Calculations on a surface Ru atom (bonded to 9 Ru, and to I and Ti of the adsorbate; 1.2 Å below the adsorbate-free surface's top heavy atom) beside reacted TiI4 (split into ITi (on O and Ru) and 3 × I (on Ru)) on Ru(0001)-(2×2) with 0.25 ML of O in hcp sites (surface coverage 0.99 nm⁻²) with r²SCAN+rVV10 (remark: other products may be lower) yield a shortest Ru-Ru bond distance of 2.59 Å, a maximum Ru–Ru bond length of 2.76 Å, a Ru–I bond length to the adsorbate of 2.68 Å and a Ru–Ti bond length to the adsorbate of 3.03 Å.